{"compound": "HfWC", "space_group": "P31m", "system": "Nb substituting for W, x_Nb = 16.7%", "method": "LDA (VWN)", "N(E) within ~0.4 eV of EF [states/eV per atom]": 0.528}
{"compound": "VMnFeGa", "space_group": "F-43m", "system": "(1 1 0)-oriented surface, thickness t = 4.0 Å", "method": "r²SCAN+rVV10", "remark": "doubtful", "N(E) within ~0.2 eV of EF [states/eV per atom]": 0.660, "spin polarization around the Fermi energy [%]": -6.68, "maximum local spin moment [μ_B]": 3.720}
{"compound": "Nb5Sn", "space_group": "Cmmm", "system": "(1 0 0)-oriented surface, thickness t = 4.6 Å", "method": "AM05", "remark": "doubtful: it includes the strain energy of another functional's geometry", "surface formation energy [J m⁻²]": 2.15}
{"compound": "Fe3ZnAl4", "space_group": "P4/mmm", "system": "neutral Al antisite on the Fe site (site 1 of 3), 32-atom supercell, referenced to the pure elements", "method": "DFT (PBEsol)", "remark": "doubtful", "ΔEf [eV]": 1.39}
{"compound": "Hf3TiS8", "space_group": "R-3m", "method": "WC", "remark": "doubtful: it includes the strain energy of another functional's geometry", "alloy formation enthalpy from the Fd-3m parent compounds TiS2 and HfS2 [meV/atom]": 9.205}
{"compound": "Hf3TiC4", "space_group": "C2/m", "system": "Zr substituting for Ti, 1 of 6 replaced", "method": "MACE-MPA-0 (machine-learned potential)", "substitutional energy [eV]": -0.05}
{"compound": "Sc9Ga3O2", "space_group": "P-3m1", "system": "neutral Sc-site vacancy (14-fold site), 28-atom supercell, referenced to the pure elements", "method": "DFT (r2SCAN)", "ΔEf [eV]": 1.02}
{"compound": "alpha-cristobalite GeO2", "space_group": "P41212", "system": "(101) surface, 12.3 Å film", "method": "hybrid DFT (HSE06)", "surface formation energy [J m⁻²]": 0.83}
{"compound": "NbAs2", "space_group": "C2/m", "system": "(110) surface, 9.3 Å film", "method": "DFT (PBEsol)", "work function φ [eV]": 4.96}
{"compound": "MgScRhZn", "space_group": "F-43m", "method": "MACE-MPA-0 (machine-learned potential)", "formation energy [eV per atom]": -0.52}
{"compound": "Ti6PdSn", "space_group": "Pm-3", "system": "neutral Sn antisite on the Ti site, 32-atom supercell", "method": "DFT (r2SCAN)", "N(E) within ~0.4 eV of EF [states/eV per atom]": 1.077}
{"compound": "CoGa4Al", "space_group": "I4/mcm", "method": "r²SCAN+SOC", "N(E) within ~0.4 eV of EF [states/eV per atom]": 0.369}
{"compound": "MnFe2Ni", "space_group": "P4mm", "system": "(1 1 0)-oriented surface, thickness t = 6.9 Å", "method": "HISS", "calculated E_gap [eV]": 0.00}
{"compound": "Ca2Ga2O5", "space_group": "Ima2", "system": "Zr substituting for Ga (4-fold site), 1 of 8 replaced", "method": "MGGAC", "calculated maximum bandgap in the neighbourhood of the Fermi energy [eV]": 3.074, "calculated E_gap (HOMO-LUMO) [eV]": 0.000}
{"compound": "AgAuLiPO4", "space_group": "I-4", "method": "hybrid DFT (HSE06)", "remark": "doubtful: it includes the strain energy of another functional's geometry", "formation energy [eV per atom]": -1.47}
{"compound": "CsHg", "space_group": "P-1", "method": "hybrid DFT (HSE06)", "N(E) within ~0.4 eV of EF [states/eV per atom]": 0.610}
{"compound": "InGaSb2", "space_group": "Pmn21", "system": "(1 0 0)-oriented surface, thickness t = 11.1 Å", "method": "DFT (PBEsol)", "surface formation energy [J m⁻²]": 0.52}
{"compound": "Pd3Zn2Al2", "space_group": "R-3m", "system": "(0001)-oriented surface, thickness t = 20.4 Å", "method": "DFT (r2SCAN)", "N(E) within ~0.2 eV of EF [states/eV per atom]": 0.287}
{"compound": "Cs2NiCl5", "space_group": "I4mm", "system": "(1 0 0)-oriented surface, thickness t = 14.4 Å", "method": "r²SCAN+rVV10", "net magnetic moment μ [μB per atom]": 0.12}
{"compound": "Sr3SiO5", "space_group": "P4/ncc", "system": "In substituting for Sr (6-fold site), 1 in 12", "method": "r²SCAN+D3(BJ)", "substitutional energy [eV]": 4.65}
{"compound": "NaIrPb2O6", "space_group": "R3", "system": "V substituting for Pb (site 1 of 2), 1 in 6", "method": "r²SCAN+SOC", "N(E) within ~0.4 eV of EF [states/eV per atom]": 0.364}
{"compound": "La3Pt2NiIn3", "space_group": "P-62m", "system": "(10-10) surface, 6.6 Å film", "method": "DFT (r2SCAN)", "surface formation energy [J m⁻²]": 1.16}
{"compound": "VMo4Ge3", "space_group": "C2/c", "system": "neutral Ge-site vacancy (next to 2 Ge and 8 Mo), 32-atom supercell", "method": "HSE03", "N(E) within ~0.4 eV of EF [states/eV per atom]": 0.560}
{"compound": "YIr2O6", "space_group": "P-31m", "system": "(11-20) surface, 7.8 Å film", "method": "MS-B86bl", "remark": "not the ground state; doubtful: the cells may differ in a second way, such as a distortion that only some of them made, so their differences needn't come from the stated change", "maximum local spin moment [μ_B]": 0.365}
{"compound": "Co2Ni2Ru3", "space_group": "Cm", "method": "PBEsol+DMFT", "largest long-lived d-shell local moment in the paramagnetic state [μ_B]": 0.609, "highest instantaneous on-site magnetic moment of the d electrons [μ_B]": 1.599, "quasiparticle mass enhancement factor m*/mb": 1.720}
{"compound": "AsSe2", "space_group": "C2/m", "method": "HSE06+D3", "unit-cell parameter a [Å]": 15.51, "lattice constant b [Å]": 3.833, "c-axis lattice parameter [Å]": 12.27, "mass density [g/cm3]": 5.139, "avg. NN distance rNN [Å]": 2.367, "∠(a, c) of the conventional cell [deg]": 124.4}
{"compound": "PtPd2Ag3", "space_group": "P-3m1", "method": "DFT (PBEsol)", "remark": "doubtful", "N(E) within ~0.4 eV of EF [states/eV per atom]": 0.636}
{"compound": "YScHf2P4", "space_group": "P2/m", "system": "neutral Hf antisite on the Sc site, 32-atom supercell", "method": "DFT (r2SCAN)", "N(E) within ~0.4 eV of EF [states/eV per atom]": 0.336}
{"compound": "MgBeCd2Te4", "space_group": "Cm", "method": "hybrid DFT (HSE06)", "calculated smallest direct gap [eV]": 2.219}
{"compound": "MnRh2In", "space_group": "Fm-3m", "system": "Zn substituting for In, 1 of 8 replaced", "method": "DFT (r2SCAN)", "remark": "not the ground state", "N(E) within ~0.4 eV of EF [states/eV per atom]": 0.650, "spin polarization around the Fermi energy [%]": 39.88, "total spin magnetic moment of the cell [μ_B]": 36.86, "maximum local spin moment [μ_B]": 4.089}
{"compound": "Mg3HgSe4", "space_group": "Pmn21", "system": "Bi substituting for Hg, 1 of 4 replaced", "method": "r²SCAN+D3(BJ)-ATM", "total spin magnetic moment of the cell [μ_B]": 1, "maximum local spin moment [μ_B]": 0.325}
{"compound": "YCuZn", "space_group": "P31m", "method": "vdW-DF", "N(E) within ~0.4 eV of EF [states/eV per atom]": 0.713}